1. (101) surface of α-cristobalite SiO<sub>2</sub> with 4.9 Q³ silanols/nm², band of the symmetric C-H stretch of CH2 bonded to C and O (one mode per cell) at the reacting site after the step O-H* + SiMe3(OEt) → O-SiMe2(OEt)* + CH4, slab model with a cell area of 1.6 nm²: DFT (PBEsol) (remark: the product may have lower forms) mean length of the bonds involved in the stretch 1.108 Å
2. hydroxylated (-111) surface of monoclinic HfO<sub>2</sub> with 2.3 terminal OH/nm² and 2.3 bridging OH/nm², band of the Hf-O stretch of OH bonded to two Hf (the lower in wavenumber of 2 such; one mode per cell) at the reacting site before the step O-H* + O-HfCl3* → (O)2HfCl2* + HCl (earlier: HfCl4 binds at O-H and loses Cl as HCl), slab model with a cell area of 1.3 nm²: r2SCAN+rVV10 mean length of the bonds involved in the stretch 2.146 Å, axial component of the bond's Cartesian interatomic force constant 6.4 eV/Å²
3. amorphous InGaZnO<sub>4</sub> with 6.9 OH/nm², band of the Si-O stretch of O bonded to Ga and Si (mixed with the Ga-O stretch of O bonded to Ga and Si; one mode per cell) at the reacting site after the step O-H* + SiH3(NiPr2) → O-SiH3* + HNiPr2, slab model with a cell area of 1.2 nm²: DFT (PBEsol) (remark: one small patch, and a learned potential made the glass; the product may have lower forms) mean length of the bonds involved in the stretch 1.632 Å
4. H–Si(100)(2×1) with one Si–H bond per dimer atom, band of the O-C stretch of CH3 bonded to O (mixed with the rock of CH3 bonded to O; one mode per cell) at the reacting site after the step Si-H* + Hf(MeCp)2Me(OMe) → Si-Hf(MeCp)2(OMe)* + CH4, slab model with a cell area of 1.2 nm²: rev-vdW-DF2 (remark: the product may have lower forms) mean length of the bonds involved in the stretch 1.398 Å
5. bare GaN(10-10) surface, band of the antisymmetric C-H stretch of CH3 bonded to Si (the 2nd highest in wavenumber of 3 such; 2 modes per cell) at the reacting site after the step SiMe3(NMe2) → SiMe3* + NMe2*, slab model with a cell area of 1.0 nm²: r2SCAN+rVV10 (remark: the product may have lower forms) mean length of the bonds involved in the stretch 1.094 Å, axial component of the bond's Cartesian interatomic force constant 30.0 eV/Å²
6. hydroxylated (0001) surface of α-Al<sub>2</sub>O<sub>3</sub> at a bridging OH coverage of 15.3 nm⁻², band of the O-H stretch of hydrogen-bonded OH bonded to two Al (the higher in wavenumber of 2 such; one mode per cell) at the reacting site after the step O-SiMe3* + ZnEt2 → O-ZnEt* + SiMe3Et (earlier: SiMe3(NMe2) binds at O-H and loses NMe2 as HNMe2), slab model with a cell area of 1.4 nm²: r2SCAN+rVV10 (remark: the product may have lower forms) mean length of the bonds involved in the stretch 0.963 Å, axial component of the bond's Cartesian interatomic force constant 47.2 eV/Å², length of the H···O hydrogen bond 2.00 Å
7. clean Rh(111), band of the C-H stretch of CH3 bonded to C (the lower in wavenumber of 2 such; one mode per cell) at the reacting site before the step Et* + H* → C2H6 (earlier: C2H6 dissociates at a bond to H), slab model with a cell area of 1.0 nm²: rev-vdW-DF2 mean length of the bonds involved in the stretch 1.122 Å
8. amorphous Si3N4 with 4.3 NH2 and 4.3 NH per nm², band of the antisymmetric Si-N stretch of N bonded to three Si (mixed with the skeletal bend at Si bonded to four N and Si; one mode per cell) at the reacting site after the step N-H* + SiMe3(NMe2) → N-SiMe3* + HNMe2, 1.2 nm² cell: rev-vdW-DF2 (remark: one small patch, and a learned potential made the glass; the product may have lower forms) mean length of the bonds involved in the stretch 1.743 Å
9. clean W(110), band of the Mo-Cl stretch of Cl bonded to Mo and W (one mode per cell) at the reacting site after the step MoCl4* → MoCl3* + Cl* (earlier: MoCl5 dissociates at its bond to Cl), slab model with a cell area of 1.1 nm²: rev-vdW-DF2 (remark: the product may have lower forms) mean length of the bonds involved in the stretch 2.391 Å
10. unpassivated Ge(100) reconstructed into asymmetric dimers with p(2×2) periodicity, band of the symmetric C-H stretch of CH3 bonded to N (5 modes per cell) at the reacting site after the step Hf(NMe2)4 → Hf(NMe2)3* + NMe2*, slab model with a cell area of 1.3 nm²: rev-vdW-DF2 (remark: the product may have lower forms) mean length of the bonds involved in the stretch 1.108 Å
11. clean Ru(0001), band of the C-C stretch of CH bonded to two C, Pt and Ru (mixed with the bend of CH bonded to two C, Pt and Ru; C-C stretch of C bonded to three C and Pt; the higher in wavenumber of 2 such; one mode per cell) at the reacting site after the step Pt(MeCp)Me3 → C9H15Pt* + H* (Pt(MeCp)Me3 dissociates at a C-H bond of the ring's methyl), slab model with a cell area of 1.0 nm²: DFT (PBEsol) (remark: the product may have lower forms) mean length of the bonds involved in the stretch 1.479 Å
12. bare Mo(110), band of the symmetric Mo-Si stretch of SiH bonded to three Mo (2 modes per cell) at the reacting site after the step Si2H6 → SiH3* + SiH3*, 1.1 nm² cell: r2SCAN+rVV10 (remark: the product may have lower forms) mean length of the bonds involved in the stretch 2.523 Å, axial component of the bond's Cartesian interatomic force constant 5.6 eV/Å²
13. Ir(111), with a quarter layer of O in fcc hollows (2×2), band of the C-C stretch of CH bonded to two C and Ru (mixed with the bend of CH bonded to two C and Ru; C-C stretch of CH2 bonded to two C; the highest in wavenumber of 4 such; one mode per cell) at the reacting site after the step Ru(EtCp)2 → C14H17Ru* + H* (Ru(EtCp)2 dissociates at a C-H bond of an ethyl's CH3), 1.0 nm² cell: r2SCAN+rVV10 (remark: the product may have lower forms) mean length of the bonds involved in the stretch 1.432 Å, axial component of the bond's Cartesian interatomic force constant 26.8 eV/Å², relative contribution of the named vibration to the band 31 %